First-principles data

W3MoO12 (space group No. 75), under biaxial strain of -1% in the (001) plane / DFT (PBE) (remark: doubtful) / conduction-band effective mass 0.25 m0
TaNbO5 (space group No. 10) / r2SCAN meta-GGA (remark: doubtful) / conduction-band effective mass 1.59 m0
BaSrTi2O6 (space group No. 123), under biaxial strain of -0.75% in the (100) plane / DFT (PBE) / conduction-band effective mass 0.55 m0
Sn3Si3N8 (space group Pm), +2.4% biaxial strain in the (010) plane / DFT-LDA / conduction-band effective mass 0.30 m0
NaLiMg2F6 (space group No. 38), at 5 gigapascals / r2SCAN meta-GGA / conduction-band effective mass 0.59 m0
KAlTi2O6 (space group No. 38), in the KAlZr2O6 lattice / DFT-LDA / conduction-band effective mass 2.06 m0
ZrSn3Se8 (space group No. 164), under biaxial strain of -1.5% in the (0001) plane / r2SCAN meta-GGA / conduction-band effective mass 0.50 m0
YScInN3 (space group No. 8), +3% shear deformation between [001] and [010] / r2SCAN meta-GGA / conduction-band effective mass 0.39 m0
KH2PO3S (space group No. 8), +3% (100) biaxial strain, out-of-plane dimension fixed / DFT (PBE) / conduction-band effective mass 0.46 m0
rhombohedral AlLaO3 (space group No. 167) / SCAN / conduction-band effective mass 0.77 m0
Cs2LiBiBr6 (space group Fm-3m) / RPBE / conduction-band effective mass 0.50 m0
MgHgS2 (space group No. 115) / PBE+D4 / conduction-band effective mass 0.15 m0
ScNbO4 (space group No. 115) / r2SCAN meta-GGA (remark: doubtful) / conduction-band effective mass 0.68 m0
rock-salt AgCl (space group Fm-3m), +1% biaxial strain in the (001) plane / DFT (PBEsol) / conduction-band effective mass 0.25 m0 [lab value: unstrained AgCl (Fm-3m): electron mass 0.431 m_e (polaron mass, cyclotron resonance)]
B3P2As (space group No. 119), under uniaxial strain of +0.5% in the [100] direction / r2SCAN meta-GGA / conduction-band effective mass 0.32 m0
GeSi5 (space group No. 51), at 4.5 gigapascals / DFT (PBE) (remark: doubtful) / conduction-band effective mass 0.26 m0
NaMgAlS3 (space group No. 15) / r2SCAN meta-GGA (remark: doubtful) / conduction-band effective mass 0.29 m0
TmVO4 (space group I41/amd), +1% uniaxial strain along [110] / DFT (PBE) (remark: doubtful: the gap is so narrow that the bands may be inverted) / conduction-band effective mass 7.23 m0
Sc5In2N7 (space group No. 12) / DFT (PBEsol) / conduction-band effective mass 0.38 m0
Al4N3F3 (space group No. 5), +2% (001) biaxial strain, out-of-plane dimension fixed / DFT (PBE) / conduction-band effective mass 0.33 m0
MgGe2Br6 (space group P-3m1) / vdW-DF / conduction-band effective mass 0.46 m0
Li2TaAsO6 (space group No. 146), under biaxial strain of +2.4% in the (0001) plane / PW91 / conduction-band effective mass 0.68 m0
Al3As2Sb (space group No. 8) / LAK (remark: doubtful) / conduction-band effective mass 0.34 m0
Cu2ZnHfSe4 (space group No. 82), under uniaxial strain of -1% in the [001] direction / DFT (PBEsol) / conduction-band effective mass 0.53 m0
AgLiSO4 (space group No. 173) / PBEsol+D3 / conduction-band effective mass 0.56 m0
Tl3AsSe3 (space group No. 160) / WC / conduction-band effective mass 0.23 m0
chalcopyrite ZnGeP2 (space group No. 122) / revPBE+D3(BJ) (remark: doubtful) / conduction-band effective mass 0.83 m0
Zn2SeTe (space group No. 156) / PBEsol+D3 / conduction-band effective mass 0.10 m0
SnSSe (space group No. 164), under biaxial strain of +1% in the (0001) plane / PBE+D3(BJ) / conduction-band effective mass 0.32 m0
TiGeSi2N4O2 (space group No. 1), under uniaxial strain of -1% in the [010] direction / DFT (PBEsol) (remark: doubtful) / conduction-band effective mass 1.37 m0
Ga6N5As (space group No. 155) / r2SCAN+rVV10 / conduction-band effective mass 0.13 m0
Ge4S2SeTe (space group No. 6) / DFT-LDA (remark: doubtful: the gap is so narrow that the bands may be inverted) / conduction-band effective mass 0.15 m0